| compound | space group | theory | result |
|---|---|---|---|
| LaMoO₅ | No. 14 | r2SCAN meta-GGA | ρ 4.56 g/cm3; signed distance to the hull of all other phases (positive above) 59 meV/atom; cohesive energy 6.03 eV/atom |
| Hf₂Ti₂C₃ | No. 12 | r2SCAN meta-GGA | ρ 8.91 g/cm3; signed distance to the hull of all other phases (positive above) 13 meV/atom; cohesive energy 7.38 eV/atom; density of states at the Fermi energy 0.34 per eV per atom |